Calculated properties

Task: estimate the transition-state theory on r2SCAN+rVV10 result for FC6H4NH2 adsorbed on bare Ru(0001) slab (1.01 nm² cell, gas at 10 Pa).
Answer: base-10 logarithm of the equilibrium fractional coverage of the intact adsorbate at 250 °C, without reactions 0.0